Relaxed structures from a DFT study of these cases:
- MoF6 adsorbed on bare NiAl(110)
- the reaction MoF6 → MoF5* + F* on bare NiAl(110)

They can include metastable forms and reference structures, such as a clean host or a free molecule. Learned potentials proposed many of the starting structures, and made any amorphous part.

A slab (Al32F6MoNi32), relaxed in r2SCAN+rVV10 with the first 32 atoms held:
71
Lattice="11.4299 0 0 -5.7149 8.0822 0 0 0 25" pbc="T T F"
Al 1.429 0 6
Al 4.286 0 6
Al 7.144 0 6
Al 10.001 0 6
Ni 0 2.021 6
Ni 2.858 2.021 6
Ni 5.715 2.021 6
Ni 8.572 2.021 6
Al -1.429 4.041 6
Al 1.429 4.041 6
Al 4.286 4.041 6
Al 7.144 4.041 6
Ni -2.858 6.062 6
Ni 0 6.062 6
Ni 2.858 6.062 6
Ni 5.715 6.062 6
Ni 0 0 8.021
Ni 2.858 0 8.021
Ni 5.715 0 8.021
Ni 8.572 0 8.021
Al -1.429 2.021 8.021
Al 1.429 2.021 8.021
Al 4.286 2.021 8.021
Al 7.144 2.021 8.021
Ni -2.858 4.041 8.021
Ni 0 4.041 8.021
Ni 2.858 4.041 8.021
Ni 5.715 4.041 8.021
Al -4.286 6.062 8.021
Al -1.429 6.062 8.021
Al 1.429 6.062 8.021
Al 4.286 6.062 8.021
Al 4.284 0.006 10.029
Al 7.144 0.023 9.998
Ni -0.003 2.004 10.035
Ni 2.837 2.012 9.991
Ni 5.715 2.037 10.046
Al -1.357 4.042 9.956
Al 1.426 4.041 10.023
Al 4.237 4.041 9.984
Ni 5.715 6.045 10.046
Ni -0.002 6.079 10.036
Ni 2.836 6.071 9.992
Al -4.286 8.06 9.998
Al 4.284 8.077 10.029
Ni 8.599 2.044 10.098
Al 7.133 4.041 10.088
Ni -2.831 6.039 10.098
Ni -2.634 4.041 11.842
Ni 5.755 0.04 11.902
Ni 8.527 0.008 11.884
Ni 0.029 4.041 11.932
Ni 2.818 4.041 11.926
Ni 5.503 4.041 11.865
Ni -5.676 8.043 11.902
Ni -2.903 8.074 11.884
Al 1.438 2.003 12.134
Al 4.231 1.986 12.129
Al 1.438 6.079 12.135
Al 4.231 6.096 12.129
Al 10.046 1.917 12.304
Al 7.126 2.072 12.255
Al 7.126 6.011 12.255
Al -1.384 6.165 12.303
F 7.333 2.696 13.904
F 7.333 5.386 13.903
F 9.714 2.055 14.097
F -1.716 6.028 14.097
Mo -2.338 4.041 14.165
F -0.552 4.041 14.638
F 8.174 4.04 15.792

A slab (Al32F6MoNi32), relaxed in r2SCAN+rVV10 with the first 32 atoms held:
71
Lattice="11.4299 0 0 -5.7149 8.0822 0 0 0 25" pbc="T T F"
Al 1.429 0 6
Al 4.286 0 6
Al 7.144 0 6
Al 10.001 0 6
Ni 0 2.021 6
Ni 2.858 2.021 6
Ni 5.715 2.021 6
Ni 8.572 2.021 6
Al -1.429 4.041 6
Al 1.429 4.041 6
Al 4.286 4.041 6
Al 7.144 4.041 6
Ni -2.858 6.062 6
Ni 0 6.062 6
Ni 2.858 6.062 6
Ni 5.715 6.062 6
Ni 0 0 8.021
Ni 2.858 0 8.021
Ni 5.715 0 8.021
Ni 8.572 0 8.021
Al -1.429 2.021 8.021
Al 1.429 2.021 8.021
Al 4.286 2.021 8.021
Al 7.144 2.021 8.021
Ni -2.858 4.041 8.021
Ni 0 4.041 8.021
Ni 2.858 4.041 8.021
Ni 5.715 4.041 8.021
Al -4.286 6.062 8.021
Al -1.429 6.062 8.021
Al 1.429 6.062 8.021
Al 4.286 6.062 8.021
Al 4.284 0.005 10.029
Al 7.144 0.023 9.997
Ni -0.002 2.004 10.036
Ni 2.837 2.011 9.991
Ni 5.715 2.037 10.045
Al -1.356 4.041 9.956
Al 1.426 4.041 10.024
Al 4.237 4.041 9.984
Ni 5.715 6.046 10.045
Ni -0.002 6.079 10.037
Ni 2.837 6.072 9.991
Al -4.286 8.059 9.997
Al 4.284 8.078 10.029
Ni 8.599 2.044 10.098
Al 7.132 4.042 10.088
Ni -2.831 6.039 10.098
Ni -2.634 4.042 11.843
Ni 5.755 0.039 11.901
Ni 8.527 0.009 11.883
Ni 0.03 4.042 11.934
Ni 2.819 4.042 11.927
Ni 5.502 4.042 11.865
Ni -5.675 8.044 11.901
Ni -2.903 8.074 11.883
Al 1.44 2.003 12.135
Al 4.231 1.986 12.129
Al 1.44 6.08 12.135
Al 4.231 6.097 12.129
Al 10.045 1.917 12.302
Al 7.124 2.071 12.255
Al 7.125 6.012 12.255
Al -1.385 6.167 12.302
F 7.336 2.696 13.902
F 7.335 5.387 13.903
F 9.718 2.056 14.097
F -1.712 6.028 14.097
Mo -2.329 4.042 14.163
F -0.537 4.043 14.623
F 8.184 4.042 15.791

A slab (Al32F6MoNi32), relaxed in r2SCAN+rVV10 with the first 32 atoms held:
71
Lattice="11.4299 0 0 -5.7149 8.0822 0 0 0 25" pbc="T T F"
Al 1.429 0 6
Al 4.286 0 6
Al 7.144 0 6
Al 10.001 0 6
Ni 0 2.021 6
Ni 2.858 2.021 6
Ni 5.715 2.021 6
Ni 8.572 2.021 6
Al -1.429 4.041 6
Al 1.429 4.041 6
Al 4.286 4.041 6
Al 7.144 4.041 6
Ni -2.858 6.062 6
Ni 0 6.062 6
Ni 2.858 6.062 6
Ni 5.715 6.062 6
Ni 0 0 8.021
Ni 2.858 0 8.021
Ni 5.715 0 8.021
Ni 8.572 0 8.021
Al -1.429 2.021 8.021
Al 1.429 2.021 8.021
Al 4.286 2.021 8.021
Al 7.144 2.021 8.021
Ni -2.858 4.041 8.021
Ni 0 4.041 8.021
Ni 2.858 4.041 8.021
Ni 5.715 4.041 8.021
Al -4.286 6.062 8.021
Al -1.429 6.062 8.021
Al 1.429 6.062 8.021
Al 4.286 6.062 8.021
Al 7.138 0.015 9.988
Al 10.002 0.005 10.036
Ni 0.013 2.022 9.992
Ni 2.872 2.015 10.04
Ni 8.577 2.029 9.994
Al -1.401 4.04 10
Al 1.429 4.038 10.024
Al 4.265 4.05 10.013
Ni -2.869 6.041 10.044
Ni 0.011 6.062 9.991
Ni 2.859 6.071 10.04
Al -4.284 8.075 9.998
Al -1.427 8.069 10.028
Ni 5.674 2.034 10.064
Al 7.133 4.039 10.069
Ni 5.712 6.046 10.131
Ni 0.051 0.01 11.884
Ni 8.505 0.03 11.895
Ni -2.73 4.019 11.881
Ni 0.011 4.03 11.927
Ni 2.831 4.025 11.917
Ni -2.883 8.06 11.896
Ni 0.047 8.072 11.887
Ni 5.59 4.002 11.98
Al 1.415 2.009 12.138
Al 10.019 1.989 12.129
Al 7.159 2.057 12.102
Al -1.391 6.079 12.121
Al 1.406 6.053 12.129
Al 4.231 6.133 12.211
Al 4.268 1.935 12.284
Al -4.247 6.05 12.262
F 6.998 5.452 13.905
F 4.554 2.077 14.031
F 4.454 6.048 13.958
Mo 5.25 4.096 14.392
F 6.609 2.981 14.942
F 3.5 3.978 14.951
F 5.654 5.127 15.877

A slab (Al32F6MoNi32), relaxed in r2SCAN+rVV10 with the first 32 atoms held:
71
Lattice="11.4299 0 0 -5.7149 8.0822 0 0 0 25" pbc="T T F"
Al 1.429 0 6
Al 4.286 0 6
Al 7.144 0 6
Al 10.001 0 6
Ni 0 2.021 6
Ni 2.858 2.021 6
Ni 5.715 2.021 6
Ni 8.572 2.021 6
Al -1.429 4.041 6
Al 1.429 4.041 6
Al 4.286 4.041 6
Al 7.144 4.041 6
Ni -2.858 6.062 6
Ni 0 6.062 6
Ni 2.858 6.062 6
Ni 5.715 6.062 6
Ni 0 0 8.021
Ni 2.858 0 8.021
Ni 5.715 0 8.021
Ni 8.572 0 8.021
Al -1.429 2.021 8.021
Al 1.429 2.021 8.021
Al 4.286 2.021 8.021
Al 7.144 2.021 8.021
Ni -2.858 4.041 8.021
Ni 0 4.041 8.021
Ni 2.858 4.041 8.021
Ni 5.715 4.041 8.021
Al -4.286 6.062 8.021
Al -1.429 6.062 8.021
Al 1.429 6.062 8.021
Al 4.286 6.062 8.021
Al 1.498 8.081 9.918
Al 1.368 0.009 9.967
Al 9.993 0.004 10.01
Ni -0.029 2.036 9.996
Al 1.432 4.03 10.032
Al 4.295 4.009 10.006
Al -1.438 4.073 9.997
Al 7.134 4.053 10.014
Ni 2.857 6.022 10.028
Ni -2.858 6.115 10.03
Ni 5.691 6.05 9.988
Al 4.301 0.01 10.111
Ni 2.864 1.997 10.059
Ni 5.764 2.002 10.109
Ni 8.558 2.047 10.146
Ni 0.046 6.09 10.11
Ni 2.604 0.005 11.847
Ni 11.379 0 11.908
Ni 6.011 0.052 11.864
Ni 2.911 3.988 11.914
Ni 5.698 4.008 11.903
Ni -0.06 4.061 11.872
Ni -2.873 4.164 11.863
Ni 2.861 7.997 11.859
Al 1.355 2.064 12.134
Al 4.297 6.03 12.144
Al 7.06 6.047 12.135
Al -1.4 2.027 12.205
Al -1.461 6.147 12.222
Al 4.259 1.941 12.268
Al 1.474 5.952 12.335
Al 7.249 2.152 12.58
F 8.888 2.058 13.602
F 4.186 1.226 13.994
F -1.404 6.712 13.995
F 0.996 6.094 14.058
Mo 0.133 8.071 14.107
F 6.46 2.028 14.194
F 7.39 0.034 15.13

A slab (Al32F6MoNi32), relaxed in r2SCAN+rVV10 with the first 32 atoms held:
71
Lattice="11.4299 0 0 -5.7149 8.0822 0 0 0 25" pbc="T T F"
Al 1.429 0 6
Al 4.286 0 6
Al 7.144 0 6
Al 10.001 0 6
Ni 0 2.021 6
Ni 2.858 2.021 6
Ni 5.715 2.021 6
Ni 8.572 2.021 6
Al -1.429 4.041 6
Al 1.429 4.041 6
Al 4.286 4.041 6
Al 7.144 4.041 6
Ni -2.858 6.062 6
Ni 0 6.062 6
Ni 2.858 6.062 6
Ni 5.715 6.062 6
Ni 0 0 8.021
Ni 2.858 0 8.021
Ni 5.715 0 8.021
Ni 8.572 0 8.021
Al -1.429 2.021 8.021
Al 1.429 2.021 8.021
Al 4.286 2.021 8.021
Al 7.144 2.021 8.021
Ni -2.858 4.041 8.021
Ni 0 4.041 8.021
Ni 2.858 4.041 8.021
Ni 5.715 4.041 8.021
Al -4.286 6.062 8.021
Al -1.429 6.062 8.021
Al 1.429 6.062 8.021
Al 4.286 6.062 8.021
Al 1.429 0.024 9.997
Al 9.999 0.006 10.029
Ni 0 2.038 10.046
Ni 5.713 2.004 10.036
Ni 8.551 2.012 9.992
Al -1.478 4.041 9.984
Al 4.359 4.041 9.956
Al 7.14 4.041 10.024
Ni 0 6.045 10.046
Ni -2.879 6.071 9.992
Ni 5.713 6.079 10.036
Al -1.431 8.077 10.029
Al 1.429 8.059 9.997
Ni 2.884 2.044 10.098
Al 1.417 4.042 10.089
Ni 2.885 6.039 10.098
Ni 3.082 4.042 11.842
Ni 0.039 0.04 11.902
Ni 2.812 0.009 11.884
Ni -0.214 4.041 11.865
Ni 5.745 4.042 11.933
Ni 8.533 4.042 11.927
Ni 0.039 8.043 11.902
Ni 2.812 8.074 11.884
Al 7.154 2.003 12.135
Al 9.946 1.986 12.129
Al -4.276 6.08 12.135
Al -1.484 6.097 12.129
Al 4.331 1.917 12.302
Al 1.411 2.072 12.255
Al 1.41 6.012 12.254
Al 4.33 6.166 12.303
F 1.62 2.697 13.903
F 1.62 5.386 13.902
F 4.001 2.057 14.096
F 4.001 6.027 14.097
Mo 3.38 4.042 14.164
F 5.169 4.041 14.633
F 2.462 4.042 15.791

A slab (Al32F6MoNi32), relaxed in r2SCAN+rVV10 with the first 32 atoms held:
71
Lattice="11.4299 0 0 -5.7149 8.0822 0 0 0 25" pbc="T T F"
Al 1.429 0 6
Al 4.286 0 6
Al 7.144 0 6
Al 10.001 0 6
Ni 0 2.021 6
Ni 2.858 2.021 6
Ni 5.715 2.021 6
Ni 8.572 2.021 6
Al -1.429 4.041 6
Al 1.429 4.041 6
Al 4.286 4.041 6
Al 7.144 4.041 6
Ni -2.858 6.062 6
Ni 0 6.062 6
Ni 2.858 6.062 6
Ni 5.715 6.062 6
Ni 0 0 8.021
Ni 2.858 0 8.021
Ni 5.715 0 8.021
Ni 8.572 0 8.021
Al -1.429 2.021 8.021
Al 1.429 2.021 8.021
Al 4.286 2.021 8.021
Al 7.144 2.021 8.021
Ni -2.858 4.041 8.021
Ni 0 4.041 8.021
Ni 2.858 4.041 8.021
Ni 5.715 4.041 8.021
Al -4.286 6.062 8.021
Al -1.429 6.062 8.021
Al 1.429 6.062 8.021
Al 4.286 6.062 8.021
Al 1.441 0.009 10.034
Al 7.128 0.016 10.041
Al 10.018 0.014 10.01
Ni 0.019 2.024 10.003
Ni 8.576 2.024 9.997
Al -1.43 4.039 10.022
Al 7.123 4.035 10.004
Al 1.447 4.05 10.012
Al 4.292 4.061 9.997
Ni -2.851 6.041 10.025
Ni 2.838 6.109 10.032
Ni 5.717 6.07 9.992
Al -1.444 8.075 9.98
Ni 2.885 2.036 10.132
Ni 5.664 2.011 10.059
Ni 0.001 6.073 10.111
Ni 0.007 0.023 11.918
Ni 8.626 0.037 11.885
Ni 0.037 4.033 11.864
Ni 5.68 4.043 11.903
Ni 8.516 4.024 11.893
Ni 2.92 4.145 11.867
Ni -2.8 8.033 11.877
Ni 5.606 0.095 11.953
Al 7.151 2.034 12.079
Al -1.415 2.051 12.137
Al 4.324 6.099 12.138
Al 7.118 6.067 12.118
Al 1.41 2.025 12.201
Al -1.466 5.976 12.238
Al 1.458 6.092 12.28
Al 4.227 2.139 12.662
F 2.548 2.12 13.612
F -1.174 6.015 14.016
F 1.232 6.367 14.048
Mo -0.248 7.894 14.228
F 5.005 1.92 14.261
F 6.955 0.542 15.026
F -1.918 8.033 15.006

A slab (Al32F6MoNi32, net moment 1.5 μB), relaxed in r2SCAN+rVV10 with the first 32 atoms held:
71
Lattice="11.4299 0 0 -5.7149 8.0822 0 0 0 25" pbc="T T F"
Al 1.429 0 6
Al 4.286 0 6
Al 7.144 0 6
Al 10.001 0 6
Ni 0 2.021 6
Ni 2.858 2.021 6
Ni 5.715 2.021 6
Ni 8.572 2.021 6
Al -1.429 4.041 6
Al 1.429 4.041 6
Al 4.286 4.041 6
Al 7.144 4.041 6
Ni -2.858 6.062 6
Ni 0 6.062 6
Ni 2.858 6.062 6
Ni 5.715 6.062 6
Ni 0 0 8.021
Ni 2.858 0 8.021
Ni 5.715 0 8.021
Ni 8.572 0 8.021
Al -1.429 2.021 8.021
Al 1.429 2.021 8.021
Al 4.286 2.021 8.021
Al 7.144 2.021 8.021
Ni -2.858 4.041 8.021
Ni 0 4.041 8.021
Ni 2.858 4.041 8.021
Ni 5.715 4.041 8.021
Al -4.286 6.062 8.021
Al -1.429 6.062 8.021
Al 1.429 6.062 8.021
Al 4.286 6.062 8.021
Al 1.428 0.018 10
Al 10 0.009 10.031
Ni 0.002 2.037 10.043
Ni 5.711 2.005 10.03
Ni 8.552 2.016 9.992
Al -1.474 4.041 9.984
Al 4.352 4.041 9.953
Al 7.142 4.041 10.022
Ni 0.003 6.046 10.043
Ni -2.878 6.067 9.992
Ni 5.711 6.078 10.031
Al -1.43 8.074 10.031
Al 1.427 8.065 10
Ni 2.881 2.033 10.091
Al 1.42 4.041 10.086
Ni 2.881 6.05 10.091
Ni 3.078 4.041 11.823
Ni 0.038 0.036 11.904
Ni 2.812 0.008 11.887
Ni -0.206 4.041 11.866
Ni 5.733 4.041 11.92
Ni 8.539 4.041 11.926
Ni 0.038 8.047 11.904
Ni 2.812 8.075 11.887
Al 7.149 2.009 12.137
Al 9.948 1.986 12.128
Al -4.281 6.074 12.137
Al -1.482 6.097 12.128
Al 4.332 1.939 12.299
Al 1.414 2.073 12.254
Al 1.414 6.009 12.254
Al 4.332 6.144 12.299
F 1.616 2.7 13.909
F 1.616 5.383 13.909
F 3.998 2.072 14.086
F 3.998 6.011 14.086
Mo 3.34 4.041 14.259
F 5.077 4.041 14.883
F 2.38 4.042 15.865

A slab (Al32F6MoNi32, net moment 2.4 μB), relaxed in r2SCAN+rVV10 with the first 32 atoms held:
71
Lattice="11.4299 0 0 -5.7149 8.0822 0 0 0 25" pbc="T T F"
Al 1.429 0 6
Al 4.286 0 6
Al 7.144 0 6
Al 10.001 0 6
Ni 0 2.021 6
Ni 2.858 2.021 6
Ni 5.715 2.021 6
Ni 8.572 2.021 6
Al -1.429 4.041 6
Al 1.429 4.041 6
Al 4.286 4.041 6
Al 7.144 4.041 6
Ni -2.858 6.062 6
Ni 0 6.062 6
Ni 2.858 6.062 6
Ni 5.715 6.062 6
Ni 0 0 8.021
Ni 2.858 0 8.021
Ni 5.715 0 8.021
Ni 8.572 0 8.021
Al -1.429 2.021 8.021
Al 1.429 2.021 8.021
Al 4.286 2.021 8.021
Al 7.144 2.021 8.021
Ni -2.858 4.041 8.021
Ni 0 4.041 8.021
Ni 2.858 4.041 8.021
Ni 5.715 4.041 8.021
Al -4.286 6.062 8.021
Al -1.429 6.062 8.021
Al 1.429 6.062 8.021
Al 4.286 6.062 8.021
Al 7.139 0.001 10.05
Ni -0.008 2.005 10.02
Ni 2.844 2.016 9.99
Al -1.393 4.041 9.962
Al 1.433 4.045 10.01
Al 4.261 4.043 9.991
Al 7.115 4.035 10.01
Ni 2.857 6.074 10.003
Al -4.277 8.075 10.034
Al -1.445 8.081 10
Al 4.308 8.076 9.992
Ni 5.722 2.024 10.053
Ni 8.593 2.024 10.057
Ni -2.859 6.047 10.059
Ni -0.023 6.073 10.113
Ni 5.737 6.059 10.056
Ni -0.011 4.004 11.848
Ni -2.795 4.051 11.798
Ni 8.667 0.033 11.864
Ni 11.426 0 11.914
Ni 5.613 0.085 11.884
Ni 2.849 4.037 11.912
Ni 5.61 4.043 11.858
Ni -2.82 8.025 11.921
Al 1.446 1.997 12.124
Al 4.222 2.028 12.133
Al 1.49 6.046 12.148
Al 4.262 6.074 12.14
Al 7.142 2.034 12.231
Al 7.136 6.057 12.311
Al -1.381 2.022 12.409
Al -1.345 6.035 12.569
F 0.437 6.554 13.501
F 7.196 2.298 14
F 7.137 5.592 14.04
F -1.561 2.385 14.208
Mo 8.513 3.959 14.217
F -1.673 5.593 14.318
F 7.785 3.936 15.954
